First-principles data

[mBEEF] Ti3Se (R-3c): formation energy = -0.21 eV/atom
[PBEsol] CuCd5 (P-3m1): volume per atom = 19.1 Å³ per atom
[PBEsol] CdPb4STe4 (R-3m), biaxial ε∥ = -1.6%, (0001) plane: wavenumber of the lowest-lying optical phonon at the Brillouin zone centre (negative if imaginary) = 32.60 1/cm
[r2SCAN] SnHf2Mg (P4/mmm): ρab (phonon-limited, 300 K) = 17.78 μΩ·cm, phonon-limited electrical resistivity ρc at 300 K = 42.44 μΩ·cm, EPC constant λ = 0.480, 300 K electron mean free path = 5.714 nm
[r2SCAN] Nb3HfC2N2 (P3m1): ρ = 9.037 g/cm³, avg. NN distance rNN = 2.263 Å, cell length a = 3.100 Å, cell parameter along the c axis = 11.24 Å, mean Nb-site bond distance (CN = 6) = 2.275 Å
[PBEsol] YAuZnIn (F-43m): Debye temperature (elastic) = 211.0 K
[PET-MAD-S 1.6 (machine-learned potential)] La2CuN2 (I4/mmm): compression modulus = 105 GPa
[HISS] MnCaF6 (R-3), biaxial ε∥ = +1%, (0001) plane: magnetic moment = 0.38 μB/atom
[PET-OMat-S (machine-learned potential)] ordered Sn0.25Ge0.75S0.5Se0.5 (R3m), biaxial ε∥ = -0.5%, (0001) plane: strain energy per atom = 0.208 meV/atom, average of the two in-plane principal stresses (tension taken as positive) = -0.283 GPa
[SevenNet-l3i5 (machine-learned potential)] GaAl2Zn3Ir6 (Immm), strained +3.6% in shear between [001] and [010]: wavenumber of the lowest-lying optical phonon at the Brillouin zone centre (negative if imaginary) = 78.37 1/cm
[TM] CrFe2Ir9 (P-3m1): volume per atom = 13.6 Å³ per atom
[PBEsol] CuAgHf2 (P4mm): wavenumber of the lowest-lying optical phonon at the Brillouin zone centre (negative if imaginary) = 116.4 1/cm